DFT results

| crystal | space group | system | functional | remark | result |
|---|---|---|---|---|---|
| Si0.5Ge0.5(100)-(2×1), with one F on each dimer atom | - | etch step (*Si)2(*SiF)GeF → the surface without it + GeF2(g) (GeF2 leaving, with its neighbour's F), at a site where one Ge atom starts bonded to F at 1.74, Si at 2.40, Si at 2.41, Si at 2.46 Å, 1.22 nm² cell | HSE06-D3(BJ)//r2SCAN+rVV10 | r2SCAN+rVV10 missed its lab check on desorption; for the first to leave a perfect terrace; one random arrangement of the alloy; other bonds change too | reaction energy to the separated products 4.46 eV |
| MgF₂(110) facet | - | top Mg atom (originally bonded to 5 F) carrying 2 NH3, in-plane supercell area: 1.58 nm2 | r2SCAN+rVV10 | a state may be metastable | Bader charge q of the magnesium atom 1.79 e; combined Bader charge of the ligands 0.04 e; outward displacement Δz of the magnesium atom 0.74 angstrom; minimum bond length of the Mg atom to the surface 2.00 angstrom; CN of Mg to the surface (remaining bonds, excluding ligands) 4 |
| V_O–N complex near the a-HfO₂/a-In₃GaZn₂O₈ interface | - | within non-crystalline In₃GaZn₂O₈, 6.4 Å from interface no. 1 | TASK | one site in one model; the glass itself may hold the carrier; includes a wider rearrangement of the stack; the same calculation in HSE06 missed its lab check | +3/+2 CTL referenced to the VBM of amorphous In₃GaZn₂O₈ 0.57 eV; +2/0 CTL referenced to the VBM of amorphous In₃GaZn₂O₈ 0.74 eV; +2/-1 CTL referenced to the VBM of amorphous In₃GaZn₂O₈ 0.76 eV |
| gaseous GaH3(thf) | - | name: trihydrido(tetrahydrofuran)gallium | ωB97X-D3(BJ) | - | central atom–ligand distance d(Ga–H) 1.577 angstrom; distance between the gallium and oxygen atoms 2.111 angstrom; H-Ga-H bond angle (min.) 118 degrees; largest hydrogen–gallium–hydrogen bond angle 120 degrees; min ∠H-Ga-O 96 degrees; max. bond angle H-Ga-O 98 degrees |
| gaseous cyclo[CH(SiH3)CHCHCHCH] | - | - | PBE0-D3(BJ) | - | max. C-C bond length 1.48 angstrom |
| an isolated pair of neutral Sc and Sr atoms | - | lowest electronic state found, relative to the separate atoms | scalar-relativistic PBE0 | not checked against measurements | E_int at R = 0.6 Å 815.8 eV; E_int at R = 0.7 Å 506.5 eV; E_int at R = 0.8 Å 322.1 eV; E_int at R = 0.9 Å 206.3 eV; E_int at R = 1 Å 135.4 eV; E_int at R = 1.1 Å 90.90 eV |
| amorphous Al2O3 with 7.2 OH per nm² | - | Mo(CO)6 adsorbed on a full inhibitor layer of ethanethiol (bound by EtSH + OH* → C2H5S* + H2O; 4.5 per nm²), less one molecule per cell,, 1.11 nm² cell | transition-state theory on HSE06-D3(BJ)//r2SCAN+rVV10 | not checked against measurements; one patch of a glass that a learned potential made; the slab has a lower form; with estimated vibrations | Arrhenius activation energy Ea,des for desorption of the intact molecule, T = 250 °C 0.64 eV; log10(k_des/s⁻¹) for molecular desorption at 150 °C 8.8; log10(k_des/s⁻¹) for molecular desorption at 250 °C 10.3; log10(k_des/s⁻¹) for molecular desorption at 350 °C 11.2 |
| anatase TiO₂ co-doped with 2 Y and 1 W on Ti sites per 8 formula units | - | most stable configuration found, fully relaxed cell, P1 symmetry, ideal anatase axes with a ≤ b | r2SCAN+rVV10 | not checked against measurements; the anatase cell is partly reconstructed; includes local shifts around the defects | mean Ti polar displacement ⟨ua⟩ 0.003 angstrom; average polar displacement of Ti along b 0.117 angstrom; avg. Ti polar shift ∥ c 0.013 angstrom; ionic polarization calculated from formal charges 13.7 μC cm⁻² |
| polar orthorhombic (Pca21) Hf0.5Zr0.5O2 with La on 6.25% of the cation sites, Ti on 3.12% of the cation sites and compensating vacancies on 1.56% of the O sites | - | stress-free, one quasi-random Zr15Hf14La2TiO63 cell, uniform polarization reversal with the polar and spacer layers swapping roles | DFT (r2SCAN) | the same calculation in r2SCAN+rVV10 missed its lab check; real films switch at far lower fields | intrinsic switching field from the maximum slope of the energy path, forward 9.3 MV/cm; ideal coercive field from the steepest point of the switching energy profile, backward 9.9 MV/cm |
| α-cristobalite SiO2(101) with 4.9 Si-H per nm² | - | butanethiol adsorbed, 1.63 nm² cell, gas at 10 Pa | transition-state theory on ωB97M-V//r2SCAN+rVV10 | not checked against measurements | common logarithm of the fraction of sites occupied by the intact molecule at equilibrium at 250 °C, disregarding reactions -8.8 |
| adsorbed Rh(CH₃)(CO)₂ on Rh(111) | - | - | r2SCAN+rVV10//rev-vdW-DF2 | the same calculation in rev-vdW-DF2 missed its lab check; the slab's lower magnetic state isn't used | formation energy referenced to solid Rh and gas-phase CH₄, H₂O and H₂ 3.14 eV |
| Y,Ce-codoped polar orthorhombic (Pca2_1) Hf₀.₅Zr₀.₅O₂ with Y on 6.25% and Ce on 3.12% of the cation sites and compensating vacancies on 1.56% of the O sites | - | fully relaxed, one Zr₁₅Hf₁₄Y₂CeO₆₃ SQS, uniform switching through the tetragonal P4_2/nmc structure | r2SCAN+rVV10 | this method missed its lab check; real films switch at far lower fields | intrinsic switching field from the maximum slope of the energy path, forward 10.1 MV/cm; ideal coercive field from the steepest point of the switching energy profile, backward 7.0 MV/cm |
| clean RuAl(110) surface | - | surface Al atom (bonded to 6 Ru and 4 Al, and to Hf of the adsorbate; 0.1 Å above the adsorbate-free surface's top heavy atom) beside intact adsorbed HfCp(NMe2)3, 1.00 nm⁻² coverage | RPBE ΔSCF on r2SCAN+rVV10 geometries | its lab check passed, but had no case like this; partly dissociated, with a bond stretched by over 18%; its calibration, in a metal, may not carry over; at best metastable, as a reacted form is lower | Al 2p3/2 core-level binding energy relative to EF (calibrated against one experimental peak) 72.16 eV |
| surface reaction AlH₃Cl_ads → AlH₂Cl_ads + H_ads on single-crystal Ru(0001) | - | - | rev-vdW-DF2 | this method puts whole depositions too far uphill | reaction energy with each species adsorbed separately -0.01 eV |
| rutile SnO2 | P42/mnm | Er on Sn's site, charge -1, no free-carrier scattering, 1e20 defects/cm³, averaged over directions | PBEsol (partly with r2SCAN force constants) + T-matrix and Boltzmann transport | the same calculation in r2SCAN missed its lab check on dopants that give free carriers; the defect's scattering is probably a little low | lattice thermal conductivity at 300 K with defect scattering from force-constant changes only 32.8 W/(m·K) |
| gas-phase reaction MoO2(NH2)2 → MoO2(NH2) + NH2 | - | - | r2SCAN-D4//PBE0-D3(BJ) | not checked against measurements | DH_298 (bond dissociation enthalpy) 368.3 kJ mol⁻¹ |
| H₂O(ads) → OH(ads) + H(ads) on Mo(110) at an O precoverage of 15.2 nm⁻² | - | periodic surface cell of 1.12 square nanometres | harmonic transition-state theory on r2SCAN+rVV10//rev-vdW-DF2 | the same calculation in rev-vdW-DF2 missed its lab check on clean surfaces' barriers; the surface itself rearranges; the barrier may be too high, as the path starts above the reactants' lowest state; the layer rearranges into a higher form than its reference, and a lower one may exist | log10 of the forward rate coefficient in s⁻¹ at 200 °C -33.0; log10 of the forward rate coefficient in s⁻¹ at 300 °C -25.1; log10 of the forward rate coefficient in s⁻¹ at 400 °C -19.6; log10 kb (s⁻¹ per site, unit coverages) at 300 °C -16.3 |
| amorphous In2O3 | - | O atom (neighbours In at 2.08 Å (which has 5 O), In at 2.11 Å (5 O), In at 2.24 Å (6 O), In at 2.29 Å (7 O); 2.52 Å from the defect) at interstitial H (charge -1; as H on metal; nearest metals In at 1.9 Å, In at 2.0 Å, In at 2.8 Å, In at 2.8 Å and In at 3.3 Å) | HSE06 ΔSCF on r2SCAN geometries | not checked against measurements; a learned potential made the glass; usually not the lowest form at this charge; without the cell's charged background, about 0.2 eV higher per unit of positive charge | XPS chemical shift ΔEb of the O 1s level relative to its mean in the defect-free film -0.49 eV |
| insertion Ta(CH₃)₃Cl₂(g) + SiH₂(g) → Ta(SiH₂CH₃)(CH₃)₂Cl₂(g) | - | - | transition-state theory with Eckart tunneling on PW6B95-D3(BJ)//ωB97X-D3(BJ) | the same calculation in ωB97M-V missed its lab check on rates; a lower saddle may exist; may be far slower at low pressure | log₁₀ of the second-order rate constant (cm³ molecule⁻¹ s⁻¹) in the infinite-pressure limit at 100 °C -15.2; log₁₀ of the second-order rate constant (cm³ molecule⁻¹ s⁻¹) in the infinite-pressure limit at 200 °C -14.8; log₁₀ of the second-order rate constant (cm³ molecule⁻¹ s⁻¹) in the infinite-pressure limit at 300 °C -14.4; log₁₀ of the second-order rate constant (cm³ molecule⁻¹ s⁻¹) in the infinite-pressure limit at 400 °C -14.2 |
| β-Ga2O3 | C2/m | W on Ga's site, on the Ga site with 6 O neighbours at a mean 2.00 Å, net spin 0 μB at charge +3 and 1 μB at charge +2 | DFT (r2SCAN) | such values missed their lab check | PL FWHM (0 K, electron capture, initial charge +3) 0.53 eV |
| aluminum nitride | - | point defect Bᵢ | DFT (r2SCAN) | - | nearest-neighbor B-N distance (charge state +3) 1.50 angstrom; nearest-neighbor B-N distance (charge state 0) 1.35 angstrom; nearest-neighbor B-N distance (charge state -1) 1.41 angstrom; nearest-neighbor B-N distance (charge state -2) 1.47 angstrom; nearest-neighbor B-N distance (charge state -3) 1.57 angstrom |
| gas-phase dissociation InMe2(OSiMe3)⁻ → InMe2⁻ + OSiMe3 | - | - | ωB97M-V//ωB97X-D3(BJ) | not checked against measurements | 0 K dissociation energy 3.67 eV |
| the aqueous cleavage of the Si-N bond of Si(OH)3-NH2 (a cluster model of silicon nitride) by water | - | 1 further explicit water, in pure water, associative path | DLPNO-CCSD(T)/CBS//B3LYP-D4 plus ωB97M-V/SMD solvation | this method missed its lab check; ωB97M-V's Si-N barriers are far below those from measured etch rates | effective activation Gibbs energy at 25 °C (maximum rise above the lowest preceding minimum, reactants included) 76.0 kJ mol⁻¹; log10 of the Eyring rate constant per bond (s⁻¹) in pure water at 25 °C -0.5 |
| amorphous Si3N4 with 4.3 NH2 and 4.3 NH per nm² | - | reaction N-H* + HfCp(NMe2)3 → N-Hf(C5H5)(NMe2)2* + HNMe2 (HfCp(NMe2)3 = (cyclopentadienyl)tris(dimethylamido)hafnium) at a full inhibitor layer of butylamine (bound by BuNH2 → C4H11N*; 1.7 per nm²), 1.16 nm² cell, gas at 10 Pa | transition-state theory on r2SCAN+rVV10 | not checked against measurements; a spectator ligand has slipped on or left its metal; an unconfirmed saddle; its edge-sharing tetrahedra may be unusually reactive; one patch of a glass that a learned potential made; the separated products may be too high; the slab has a lower form; with estimated vibrations | log10 of the net rate per site in s⁻¹ at 150 °C, for this reaction in the absence of competing ones -5.6; log10 of the net rate per site in s⁻¹ at 250 °C, for this reaction in the absence of competing ones -5.4; log10 of the net rate per site in s⁻¹ at 350 °C, for this reaction in the absence of competing ones -5.3 |
| fcc Rh(111) / L12 Al3Sc(111) junction | - | bottom-up sequence, lattice matching 13:3 (surface cells), largest strain 1.7%, in-plane rotation of close-packed rows 16° per successive crystal | DFT (r2SCAN) | an idealized interface | net Bader charge of the lower Rh normalized to interface area -11.9 e/nm²; upper-Al₃Sc net Bader charge per unit area 11.9 e/nm² |
| Al(C₂H₅)₃Cl* + Rh(CO)₂* → Al(C₂H₅)₂Cl* + Rh(C₂H₅)(CO)₂* on RhAl(110) (Al/Rh termination) | - | - | harmonic transition-state theory on rev-vdW-DF2 | this method missed its lab check on barriers; only an estimate, as no saddle converged | log10 k_fwd (s⁻¹ per site, unit coverages) at 200 °C 6.8; log10 k_fwd (s⁻¹ per site, unit coverages) at 300 °C 7.8; log10 k_fwd (s⁻¹ per site, unit coverages) at 400 °C 8.6; log10 kb (s⁻¹ per site, unit coverages) at 300 °C 3.7 |
| SiHN(CH₃)₂ on the Ni/Si-terminated (111) surface of NiSi | - | - | rev-vdW-DF2 | this method missed its lab check | formation energy referenced to gas-phase CH₄, NH₃, SiH₄ and H₂ 0.02 eV |
| gaseous TaCl3I⁻ | - | triplet, anion of: trichloroiodotantalum | B2GP-PLYP-D3(BJ)//ωB97X-D3(BJ) | the singlet is spin-contaminated, so the true gap is probably about twice this | Eel(S = 0) − Eel(S = 1) 0.28 eV |
| an antiparallel bilayer of PtSe2 on ZrS2 in AbC AcB stacking | - | sites lettered from the bottom, anions in capitals, strained to a common lattice | rev-vdW-DF2 | not checked against measurements | valence-band maximum (VBM) vs. vacuum above the slab -5.809 eV; conduction band edge with respect to the vacuum level above the slab -5.443 eV |
| cubic Li₂CdPb | F4̄3m | r2SCAN-relaxed structure | r2SCAN+SOC + Boltzmann transport with a constant relaxation time | the same calculation in r2SCAN missed its lab check on Hall coefficients for a constant mean free path; the lattice has imaginary phonons at 295 K in one or more functionals | ordinary low-field Hall coefficient RH at 295 K (negative for electrons) -45.7 ×10⁻¹⁰ m³/C |
| unsupported (011) nanosheet comprising 7 cationic layers of orthorhombic Pca21-ZrO₂ | - | uncapped clean surfaces, c-axis polar | PBEsol on r2SCAN+rVV10 geometries | not checked against measurements; includes the effect of the field from its faces' net charge; it may have no barrier to the lower form; only metastable | surface excess energy per unit area relative to the parent crystal, averaged over both sides 1.607 J/m^2; total energy relative to the bulk m-phase (P21/c) 594.2 meV per cation |
| oxygen vacancy (V_O) in amorphous gallium zinc oxide with Ga:Zn = 1:2 | - | sample #3, 156 atoms | hybrid DFT (HSE06) | a learned potential made the glass; not checked against measurements; corrected for the glass's own relaxation | migration energy for long-range transport measured from the global-minimum site, charge state +2 1.32 eV |